Calculated properties

Al$_{2}$InN$_{3}$ [Cc, monoclinic], (010) surface, t$_{film}$ = 14.6 Å by PET-OMat-S (machine-learned potential) -> E$_{surf}$ 1.82 J/m²
delafossite CuSmO$_{2}$, (11$\bar{2}$0) surface, t$_{film}$ = 3.6 Å by N12 -> E$_{surf}$ 0.64 J/m²
SrBaGe$_{3}$ [Cmcm, orthorhombic], (001) surface, t$_{film}$ = 4.2 Å by r2SCAN+SOC (remark: doubtful: it includes the strain energy of another functional's geometry) -> E$_{surf}$ 0.59 J/m²
NaICl$_{2}$ [P6$_{3}$/mmc, hexagonal], (10$\bar{1}$0) surface, t$_{film}$ = 3.8 Å by HSE -> E$_{surf}$ 0.07 J/m²
PdCo$_{2}$La$_{6}$ [P$\bar{3}$1m, trigonal], (11$\bar{2}$0) surface, t$_{film}$ = 13.9 Å by HSE12s (remark: doubtful: it includes the strain energy of another functional's geometry) -> E$_{surf}$ 0.80 J/m²
Ag$_{3}$Pt$_{2}$Sc$_{3}$ [P$\bar{6}$2m, hexagonal], (10$\bar{1}$0) surface, t$_{film}$ = 18.8 Å by GGA-PBEsol -> E$_{surf}$ 1.85 J/m²
Zr$_{3}$Ba$_{2}$O$_{8}$ [C2/m, monoclinic], (110) surface, t$_{film}$ = 17.2 Å by r2SCAN+rVV10 -> E$_{surf}$ 1.03 J/m²
Ir$_{3}$Y$_{2}$LaMg$_{3}$ [Amm2, orthorhombic], (010) surface, t$_{film}$ = 6.3 Å by GGA-PBEsol -> E$_{surf}$ 1.40 J/m²
PdPS [P213], (001) surface, 5.8 Å film by GGA-PBEsol -> E$_{surf}$ 0.59 J/m²
NiFeHfSi$_{2}$ [I$\bar{4}$m2, tetragonal], (100) surface, t$_{film}$ = 5.5 Å by HISS (remark: doubtful: it includes the strain energy of another functional's geometry) -> E$_{surf}$ 1.91 J/m²
Cd5S2Se3 [R3m], (11-20) surface, 8.5 Å film by rev-vdW-DF2 (remark: doubtful: it includes the strain energy of another functional's geometry) -> E$_{surf}$ 0.43 J/m²
fluorite-type Sn$_{2}$Pt, (311) surface, t$_{film}$ = 7.8 Å by HSE (remark: doubtful: it includes the strain energy of another functional's geometry) -> E$_{surf}$ 0.80 J/m²
SnAs [I4mm], (100) surface, 7.9 Å film by GGA-PBEsol -> E$_{surf}$ 0.66 J/m²
Gd3CuO6 [P-1], (110) surface, 8.8 Å film by r²SCAN (remark: doubtful: the cells may differ in a second way, such as a distortion that only some of them made, so their differences needn't come from the stated change) -> E$_{surf}$ 0.97 J/m²
Hg$_{2}$NaRbBr$_{6}$ [R$\bar{3}$, rhombohedral], (11$\bar{2}$0) surface, t$_{film}$ = 14.2 Å by vdW-DF2 (remark: doubtful: it includes the strain energy of another functional's geometry) -> E$_{surf}$ 0.09 J/m²
L12 Ru$_{3}$Nb, (311) surface, t$_{film}$ = 3.5 Å by r²SCAN -> E$_{surf}$ 3.04 J/m²